Crystal	Space group	Case	Theory	Remark	Result
MnP-type NiSi	Pnma	manganese dopant on a nickel site (MnNi)	DFT-r2SCAN	not checked against measurements	lowest eigenvalue of the elastic dipole tensor (positive for lattice expansion) -0.3 eV; intermediate principal elastic dipole component (sign convention: positive = expansive) 1.1 eV; largest principal value of the elastic dipole tensor (positive for lattice expansion) 3.9 eV
coincidence interface of Rh(111) with Si-terminated 3C-SiC(111)	-	domain-matched at 4:3 surface unit cells, 30° twist, SiC carrying strains of 0.7% and 0.7%	DFT-r2SCAN	an idealized interface	shortest Rh-C distance across the interface 2.60 Å; shortest Rh-Si distance across the interface 2.37 Å
zinc-blende GaP	-	boron dopant on a phosphorus site (BP), q = -2	DFT-HSE06	-	on-site IFC of B (isotropic) 15.2 eV/Å²
amorphous Ga-Zn-O with Ga:Zn = 1:1	-	O atom (neighbours Ga at 1.90 Å (which has 4 O), Zn at 1.96 Å (3 O), Zn at 1.99 Å (3 O), Zn at 2.00 Å (4 O); 2.55 Å from the defect) at an O vacancy (charge +1; the missing O was bonded to 1 Ga and 3 Zn; nearest metals Zn at 1.9 Å, Zn at 1.9 Å, Ga at 2.0 Å, Zn at 2.1 Å and Zn at 3.7 Å)	HSE06 on r2SCAN geometries	not checked against measurements; a learned potential made the glass; this form is never the stable one in HSE06	A_iso(¹⁷O) -63.7 MHz; ¹⁷O hyperfine principal value (smallest in magnitude) -53.2 MHz; ¹⁷O hyperfine tensor eigenvalue of second-largest magnitude -53.6 MHz; ¹⁷O HFC tensor principal value of greatest magnitude -84.1 MHz
wz-AlN with a cation-site B concentration of 20.8%	-	fully relaxed, one Al₃₈B₁₀N₄₈ SQS, lowest unconstrained polarization switching pathway found for 48 f.u.	DFT-r2SCAN	not checked against measurements	energy barrier to polarisation reversal, ΔEb 84.0 meV per formula unit
Cl–Tc pair (neutral atoms, isolated)	-	most stable electronic state found, E = 0 for the dissociated atoms	scalar-relativistic ωB97M-V	not checked against measurements	interatomic potential at 1.2 Å 43.77 eV; interatomic potential at 1.3 Å 27.34 eV; interatomic potential at 1.4 Å 16.75 eV; interatomic potential at 1.5 Å 9.638 eV; interatomic potential at 1.6 Å 4.461 eV; interatomic potential at 1.8 Å -1.028 eV
elementary step CH₃C* → CH₃* + C* on Al₃Sc(111) with mixed Al/Sc termination	-	-	harmonic transition-state theory on RPBE//rev-vdW-DF2	an adsorbed atom has sunk below the surface	log10 of the reverse rate constant in s⁻¹ at 300 °C, per site at unit coverages -3.9
amorphous In-Zn-O with In:Zn = 1:3	-	Zn atom (bonded to 4 O at 1.92 to 2.07 Å), quenched, defect-free, sample ID 2	HSE06 on r2SCAN geometries	such values missed their lab check; a learned potential made the glass	⁶⁷Zn quadrupolar coupling constant C_Q -19.2 MHz
Mg–Au pair (neutral atoms, isolated)	-	lowest electronic state found, classical scattering, repulsive part of the potential, vs. center-of-mass energy	scalar-relativistic MP2	not checked against measurements	momentum-transfer cross section at 100 eV 3.97 Å²; momentum-transfer cross section at 300 eV 2.40 Å²
Ir(Me-amd) adsorbed on Ir(111)	-	Me-amd: N,N'-dimethylacetamidinate	RPBE//rev-vdW-DF2	the same calculation in rev-vdW-DF2 missed its lab check	ΔE_form (ref. Ir(s), CH₄(g), NH₃(g), H₂(g)) 5.80 eV
Rh(111) (clean surface)	-	C atom (in CH3; bonded to 3 H, and to 2 Rh of the surface; one of 2 alike) of reacted SiMe3(NHSiMe3) (split into C4H13NSi2 (on Rh) and 2 × CH3 (on Rh)), θ = 1.01 nm⁻²	RPBE ΔSCF on r2SCAN+rVV10 geometries	not checked against measurements; other products may be lower	core-level C 1s binding-energy shift (relative to C bonded to 3 H and Si in gaseous SiMe3(NHSiMe3), after adding the adsorbate-free surface's work function) -0.48 eV
InGaZnO₄	P2/m	silver dopant on a gallium site (AgGa), cation-ordered cell, M = 1 μB at charge +1, M = 0 μB at charge 0	DFT-r2SCAN	one charge would lose its carrier to a band; depends on the cell's size; from an extrapolated curve; such values missed their lab check	ΔE_rel at q = +1, initial geometry q = 0 0.28 eV; Huang–Rhys factor S for relaxation in charge state +1 from the geometry of charge state 0 4.7